First-principles data

Within transition-state theory on rev-vdW-DF2//r2SCAN+rVV10, the reaction [C4H7O]* + Hf(NEtMe)4 → NEtMe* + [C4H7O]Hf(NEtMe)3* (Hf(NEtMe)4 = tetrakis(ethylmethylamido)hafnium) at a full inhibitor layer of butanal (bound by butanal → C4H7O* + ½ H2; 4.0 per nm²), less one molecule per cell, on clean W(110) (1.48 nm² surface unit cell, gas-phase pressure of 10 Pa) (remark: not checked against measurements; from a constrained structure, not a true saddle; the product can fall back, so it assumes a further step that takes 1 s; with estimated vibrations) is found to have a log10(r_net / s⁻¹) per site at 150 °C, competing reactions neglected of -25.0, a log10(r_net / s⁻¹) per site at 250 °C, competing reactions neglected of -21.6 and a log10(r_net / s⁻¹) per site at 350 °C, competing reactions neglected of -20.3. The reaction O-H* + GaMe3 → O-GaMe2* + CH4 (GaMe3 = trimethylgallium) at a full inhibitor layer of (dimethylamino)trimethylsilane (bound by SiMe3(NMe2) + H* → SiC3H9* + C2H7N; 2.7 per nm²) on amorphous Al2O3 with 7.2×10¹⁴ OH/cm² (1.11 nm² surface unit cell, gas-phase pressure of 10 Pa) was studied in transition-state theory on HSE06-D3(BJ)//r2SCAN+rVV10 (remark: not checked against measurements; one patch of a glass that a learned potential made; the slab has a lower form; with estimated vibrations), where its log10(r_net / s⁻¹) per site at 150 °C, competing reactions neglected equals -6.5, its log10(r_net / s⁻¹) per site at 250 °C, competing reactions neglected equals -5.7 and its log10(r_net / s⁻¹) per site at 350 °C, competing reactions neglected equals -5.1. Within transition-state theory on rev-vdW-DF2//r2SCAN+rVV10, the reaction O-H* + Ru(EtCp)(dmpd) → O-Ru(EtCp)* + Hdmpd (Ru(EtCp)(dmpd) = (2,4-dimethylpentadienyl)(ethylcyclopentadienyl)ruthenium) on β-Si3N4(0001) with 6.0 OH/nm² and 6.0 NH/nm² (1.50 nm² surface unit cell, gas-phase pressure of 10 Pa) (remark: this method missed its lab check on sticking probabilities; the slab has a lower form) is found to have a log10(r_net / s⁻¹) per site at 150 °C, competing reactions neglected of -8.7, a log10(r_net / s⁻¹) per site at 250 °C, competing reactions neglected of -5.9, a log10(r_net / s⁻¹) per site at 350 °C, competing reactions neglected of -4.1 and a log10(r_net / s⁻¹) per site at 450 °C, competing reactions neglected of -3.3. The reaction O-H* + HfCl4 → O-HfCl3* + HCl at a full inhibitor layer of pivalic acid (bound by tBuCOOH + OH* → C5H9O2* + H2O; 2.8 per nm²) on amorphous SiO2 with 4.1×10¹⁴ OH/cm² (1.45 nm² surface unit cell, gas-phase pressure of 10 Pa) was studied in transition-state theory on r2SCAN+rVV10 (remark: not checked against measurements; one patch of a glass that a learned potential made; the slab has a lower form; with estimated vibrations), where its log10(r_net / s⁻¹) per site at 150 °C, competing reactions neglected equals 4.1, its log10(r_net / s⁻¹) per site at 250 °C, competing reactions neglected equals 3.7 and its log10(r_net / s⁻¹) per site at 350 °C, competing reactions neglected equals 3.1. Within transition-state theory on optB88-vdW//r2SCAN+rVV10, the reaction Ru(tmm)(CO)3 → Ru(tmm)(CO)2* + CO* (Ru(tmm)(CO)3 = tricarbonyl(trimethylenemethane)ruthenium) at a full inhibitor layer of thiophene (bound by thiophene → C4H3S* + ½ H2; 3.9 per nm²), less one molecule per cell, on clean (100) surface of TiN (1.78 nm² surface unit cell, gas-phase pressure of 10 Pa) (remark: not checked against measurements; no saddle was found; the product can fall back, so it assumes a further step that takes 1 s; the products lie above the transition state; with estimated vibrations) is found to have a log10(r_net / s⁻¹) per site at 150 °C, competing reactions neglected of -13.4, a log10(r_net / s⁻¹) per site at 250 °C, competing reactions neglected of -11.8 and a log10(r_net / s⁻¹) per site at 350 °C, competing reactions neglected of -12.0. The reaction C2H3O* + H2O → C2H4O + OH* at a full inhibitor layer of acetic acid (bound by AcOH → C2H3O* + O* + ½ H2; 3.9 per nm²) on clean Mo(110) (1.54 nm² surface unit cell, gas-phase pressure of 10 Pa) was studied in transition-state theory on rev-vdW-DF2//r2SCAN+rVV10 (remark: r2SCAN+rVV10 missed its lab check on layers' densities and losses; the loss may only thin the layer), where its log10(r_net / s⁻¹) per site at 150 °C, competing reactions neglected equals -4.4, its log10(r_net / s⁻¹) per site at 250 °C, competing reactions neglected equals -3.7, its log10(r_net / s⁻¹) per site at 350 °C, competing reactions neglected equals -3.1 and its log10(r_net / s⁻¹) per site at 450 °C, competing reactions neglected equals -2.7. The reaction RuO4 → RuO4* (between the inhibitors) at a full inhibitor layer of CF3COOH (bound by CF3COOH → C2O2F3* + ½ H2; 6.3 per nm²), less one molecule per cell, on clean Ru(0001) (1.57 nm² surface unit cell, gas-phase pressure of 10 Pa) was studied in transition-state theory on optB88-vdW//r2SCAN+rVV10 (remark: not checked against measurements; from a constrained structure, not a true saddle; the inhibitors move aside, over an unknown barrier; the top may be a constrained point on the way into the layer; with estimated vibrations), where its log10(r_net / s⁻¹) per site at 150 °C, competing reactions neglected equals -8.1, its log10(r_net / s⁻¹) per site at 250 °C, competing reactions neglected equals -6.4 and its log10(r_net / s⁻¹) per site at 350 °C, competing reactions neglected equals -5.3. The reaction O-H* + HfCp2Cl2 → O-Hf(C5H5)Cl2* + CpH (HfCp2Cl2 = dichlorobis(cyclopentadienyl)hafnium) on hydroxylated m-ZrO2(-111), bridging OH coverage 4.5 nm⁻² (1.33 nm² surface unit cell, gas-phase pressure of 10 Pa) was studied in transition-state theory on optB88-vdW//r2SCAN+rVV10 (remark: r2SCAN+rVV10 missed its lab check on sticking probabilities; a higher saddle may lie on the way; a lower path may exist; includes a rearrangement of the surface; other bonds change too; with estimated vibrations), where its log10(r_net / s⁻¹) per site at 150 °C, competing reactions neglected equals -0.8, its log10(r_net / s⁻¹) per site at 250 °C, competing reactions neglected equals 1.5, its log10(r_net / s⁻¹) per site at 350 °C, competing reactions neglected equals 1.4 and its log10(r_net / s⁻¹) per site at 450 °C, competing reactions neglected equals 1.0. Within transition-state theory on r2SCAN+rVV10, the reaction O-H* + Hf(NEtMe)4 → O-Hf(NEtMe)3* + HNEtMe (Hf(NEtMe)4 = tetrakis(ethylmethylamido)hafnium) on Cu2O(100) surface bearing 5.6 bridging OH groups per nm², representing the native oxide of copper (1.43 nm² surface unit cell, gas-phase pressure of 10 Pa) (remark: this method missed its lab check on sticking probabilities; an upper limit; no saddle was found) is found to have a log10(r_net / s⁻¹) per site at 150 °C, competing reactions neglected of 4.1, a log10(r_net / s⁻¹) per site at 250 °C, competing reactions neglected of 4.1, a log10(r_net / s⁻¹) per site at 350 °C, competing reactions neglected of 4.0 and a log10(r_net / s⁻¹) per site at 450 °C, competing reactions neglected of 4.0. The reaction O-H* + Hf(MeCp)2Me(OMe) → O-Hf(MeCp)2(OMe)* + CH4 (Hf(MeCp)2Me(OMe) = methoxo(methyl)bis(methylcyclopentadienyl)hafnium) at a full inhibitor layer of acetic acid (bound by AcOH + OH* → C2H3O2* + H2O; 6.7 per nm²), less one molecule per cell, on amorphous HfO2 with 6.7×10¹⁴ OH/cm² (1.19 nm² surface unit cell, gas-phase pressure of 10 Pa) was studied in transition-state theory on rev-vdW-DF2//r2SCAN+rVV10 (remark: not checked against measurements; a lower path may exist; a spectator ligand has slipped on or left its metal; a surface atom is drawn up, over an unknown barrier; an unconfirmed saddle; one patch of a glass that a learned potential made; with estimated vibrations), where its log10(r_net / s⁻¹) per site at 150 °C, competing reactions neglected equals -18.7, its log10(r_net / s⁻¹) per site at 250 °C, competing reactions neglected equals -16.1 and its log10(r_net / s⁻¹) per site at 350 °C, competing reactions neglected equals -14.3.